DFT results

We ran DFT-r2SCAN on Ag<sub>2</sub>BGaS<sub>4</sub> (I-4) and found that its calculated lowest direct bandgap is 2.264 eV. We ran DFT-r2SCAN on a neutral Hf-site vacancy (V<sub>Hf</sub>) (6-fold site) in C<sub>2</sub>Hf<sub>3</sub>Si (P6<sub>3</sub>/mmc) (36 atoms/cell) and found that its average DOS within approximately ±0.4 eV of the Fermi level is 0.238 states/eV per atom. When a vanadium-for-Ta substitution in GaMn<sub>2</sub>Ta (P4/mmm) (1-in-8 replacement) is calculated with DFT-r2SCAN (remark: doubtful), the cell length a is 4.047 angstrom, the c is 3.344 angstrom, the average nearest-neighbor distance at the 14-coordinate dopant site is 2.779 angstrom and the atomic volume change ΔΩ/Ω<sub>0</sub> is -0.224 %. We ran DFT-HSE06 on Ni<sub>2</sub>PdSn<sub>4</sub> (P-1) and found that its calculated band gap is 0.00 eV. When the FeSiTi (010) surface (Pnma) (3.9 Å thick) is calculated with DFT-r2SCAN, the work function φ is 4.40 eV. We ran DFT-PBEsol on the (11-20) surface of CdHgS2 (P3m1) (8.3 Å film) and found that its calculated band gap is 1.34 eV. We ran vdW-DF-C09 on AgCd<sub>2</sub>In<sub>2</sub>NaS<sub>6</sub> (Pm) and found that its harmonic average of the effective mass of holes over crystal directions is 0.387 m0. We ran DFT-r2SCAN on the (110) surface of InGa2AlSe6 (C2/c) (8.4 Å film) and found that its E<sub>vac</sub> − E<sub>CBM</sub> is 4.35 eV. When vanadium at a substitutional site in diamond-cubic germanium (1-in-54 replacement) is calculated with r2SCAN+D3(BJ)-ATM (remark: doubtful: the moment doesn't fit the electron count, so bands are partly filled on this k-mesh), the calculated largest E<sub>g</sub> near the Fermi energy is 0.441 eV and the calculated energy gap between occupied and unoccupied states is 0.000 eV. When PRuS (P2<sub>1</sub>/c) is calculated with DFT-r2SCAN (remark: doubtful: it includes the strain energy of another functional's geometry), the E<sub>form</sub> is -0.68 eV per atom. When a neutral N-site vacancy (V<sub>N</sub>) in willemite-II silicon nitride (I-43d) (N-rich limit, 28-atom supercell) is calculated with r2SCAN+D3(BJ) (remark: doubtful: it includes the strain energy of another functional's geometry), the defect formation enthalpy ΔH<sub>f</sub> is 5.93 eV. When the CuNi (10-11) surface (R-3m) (6.4 Å thick) is calculated with DFT (LDA), the average DOS within approximately ±0.2 eV of the Fermi level is 1.215 states/eV per atom, the spin polarization near the Fermi level is -68.95 % and the maximum local spin moment is 0.564 Bohr magnetons. We ran DFT-HSE06 on a (001) film of Co3PtNi2 (about 10 Å thick, with Fe for the outermost Co) (remark: doubtful: the run may have ended in a false, metastable or unconverged electronic or spin state) and found that its total magnetic moment per atom is 1.61 Bohr magnetons per atom. When ordered AgTe<sub>0.5</sub>S<sub>0.5</sub> (Cmc2<sub>1</sub>) is calculated with DFT-PBEsol, the cell length a is 4.436 angstrom, the lattice parameter b is 10.34 angstrom, the c is 8.237 angstrom, the ρ<sub>calc</sub> is 6.602 g cm⁻³, the mean nearest-neighbour distance is 2.524 angstrom and the minimum atomic pair distance r<sub>min</sub> is 2.504 angstrom. When a neutral Ge self-interstitial (Ge<sub>i</sub>) in Ge<sub>5</sub>Si<sub>7</sub> (P2) (Ge-rich limit, 48-atom supercell) is calculated with DFT-HSE06 (remark: doubtful: it includes the strain energy of another functional's geometry), the defect formation enthalpy ΔH<sub>f</sub> is 4.72 eV. When the (11-20) surface of RuIr3 (R-3m) (8.1 Å film) is calculated with DFT-PBEsol, the work function φ is 4.85 eV. When a neutral Nb antisite on the Pd site (Nb<sub>Pd</sub>) (site 5 of 5) in AgNbPd<sub>14</sub> (P4/mmm) (32 atoms/cell) is calculated with DFT-r2SCAN, the average DOS within approximately ±0.4 eV of the Fermi level is 0.760 states/eV per atom. We ran PET-OMat-S (machine-learned potential) on AlGa3S4Se2 (Cm) and found that its polycrystalline shear wave velocity is 2.346 km/s and its elastic Debye temperature θ<sub>D</sub> is 261.5 K. When a sheet of Sn4PtS8Se2 (Cm) (2 layers) is calculated with r2SCAN+D3(BJ), the cleavage energy E<sub>cl</sub> is 0.31 J/m². When Au<sub>5</sub>Pd<sub>3</sub> (Cmmm) is calculated with EAM (force field), the volume per atom is 16.1 Å^3/atom. We ran DFT-HSE06 on the CGeSi<sub>3</sub> (11-20) surface (R-3m) (3.6 Å thick) (remark: doubtful: it includes the strain energy of another functional's geometry) and found that its surface energy per unit area is 0.93 J/m². When As<sub>4</sub>FeMn<sub>8</sub>Ni<sub>3</sub> (P-43m) is calculated with PET-OMat-S (machine-learned potential), the B<sub>0</sub> is 149 GPa. When a neutral P-site vacancy (V<sub>P</sub>) (4-fold site) in P<sub>4</sub>Sr (P2<sub>1</sub>/c) (30 atoms/cell) is calculated with DFT-r2SCAN, the total spin moment per cell is 1 Bohr magnetons and the maximum local spin moment is 0.236 Bohr magnetons. We ran DFT-r2SCAN on a Hf-for-Ti substitution (Hf<sub>Ti</sub>) in Ge<sub>6</sub>MoTi<sub>2</sub> (C222) (1-in-8 replacement) and found that its average DOS within approximately ±0.4 eV of the Fermi level is 0.335 states/eV per atom.